| Crystal | Symmetry | System | Theory | Remark | Result |
|---|---|---|---|---|---|
| Ti5Ru3 | - | (110) surface slab, about 9 Å thick, with Ni for the outermost Ru | HSE06 | - | DOS within ~0.2 eV of EF 0.530 states/eV per atom |
| (110)-oriented CaScZnGa surface | F-43m, cubic | 7.3 Å film | r²SCAN | - | DOS within ~0.2 eV of EF 0.573 states/eV per atom |
| (100)-oriented SrCoRuGe2 surface | I-4m2, tetragonal | 4.1 Å film | r²SCAN | - | DOS within ~0.2 eV of EF 0.482 states/eV per atom; spin polarization around the Fermi energy 8.34 %; largest atomic spin magnetic moment 1.802 μB |
| (110)-oriented Y8Ag2Ga surface | C2/m, monoclinic | 9.8 Å film | r²SCAN | - | DOS within ~0.2 eV of EF 1.208 states/eV per atom |
| (10-10)-oriented MgScPt surface | P-62m, hexagonal | 6.1 Å film | PBEsol | - | DOS within ~0.2 eV of EF 0.804 states/eV per atom |
| LaRhSn3 | I4mm | (100) surface, 7.1 Å film | r²SCAN | doubtful | DOS within ~0.2 eV of EF 0.486 states/eV per atom |
| (100)-oriented TaSiP surface | P4/nmm, tetragonal | 10.2 Å film | LDA | - | DOS within ~0.2 eV of EF 0.350 states/eV per atom |
| (001)-oriented HT-TiPtGe surface | - | 15.0 Å film | PBEsol | - | DOS within ~0.2 eV of EF 0.597 states/eV per atom |
| (010)-oriented VPd5 surface | Cmmm, orthorhombic | 11.4 Å film | HISS | - | DOS within ~0.2 eV of EF 0.400 states/eV per atom; spin polarization around the Fermi energy 30.64 %; largest atomic spin magnetic moment 1.999 μB |
| PdNiIn2 | Fm-3m, cubic | - | TM | - | DOS within ~0.2 eV of EF 0.399 states/eV per atom; Fermi-surface average of vF 8.753 10⁵ m/s |
| (010)-oriented La2PtPd2 surface | Immm, orthorhombic | 13.3 Å film | r²SCAN | - | DOS within ~0.2 eV of EF 0.709 states/eV per atom |
| LaAuGaAl2 | Imm2 | (100) surface, 4.3 Å film | HSE06 | doubtful | DOS within ~0.2 eV of EF 0.374 states/eV per atom |
| Pt | I4/mmm | (110) surface, 21.3 Å film | r2SCAN+SOC | - | DOS within ~0.2 eV of EF 1.131 states/eV per atom |
| (100)-oriented Au8In surface | C2/m, monoclinic | 4.3 Å film | LDA | doubtful | DOS within ~0.2 eV of EF 0.260 states/eV per atom |
| GaAl3N3As | P3m1 | - | v2-sregTM | - | DOS within ~0.2 eV of EF 0.114 states/eV per atom |
| CoSe2 | - | (100) surface slab, about 9 Å thick, with Te for the outermost Se | HSE06 | - | DOS within ~0.2 eV of EF 0.447 states/eV per atom |
| (110)-oriented YRhPdZn surface | F-43m, cubic | 6.8 Å film | r2SCAN+D3(BJ)-ATM | doubtful | DOS within ~0.2 eV of EF 0.473 states/eV per atom |
| (11-20)-oriented V4ZnGeC2 surface | P-6m2, hexagonal | 7.3 Å film | r2SCAN+rVV10 | - | DOS within ~0.2 eV of EF 0.760 states/eV per atom |
| (100)-oriented ErIr2Si2 surface | I4/mmm, tetragonal | 4.0 Å film | r²SCAN | doubtful | DOS within ~0.2 eV of EF 1.345 states/eV per atom |
| Sc2PtPd | - | (110) surface slab, about 9 Å thick | LDA | doubtful | DOS within ~0.2 eV of EF 0.607 states/eV per atom |
| Ti3Co | Imm2, orthorhombic | - | HSE06 | - | DOS within ~0.2 eV of EF 0.722 states/eV per atom; Fermi-surface average of vF 2.050 10⁵ m/s |
| (10-10)-oriented Fe2Co surface | P-3m1, trigonal | 3.4 Å film | r²SCAN | doubtful | DOS within ~0.2 eV of EF 0.714 states/eV per atom; spin polarization around the Fermi energy -58.48 %; largest atomic spin magnetic moment 3.142 μB |
| SnMoS3Se | C2/m | sheet, 2 layers | HISS | - | DOS within ~0.2 eV of EF 0.212 states/eV per atom |
| YbPb | P4/mmm | (101) surface, 5.5 Å film | MS-PBEl | doubtful | DOS within ~0.2 eV of EF 0.474 states/eV per atom |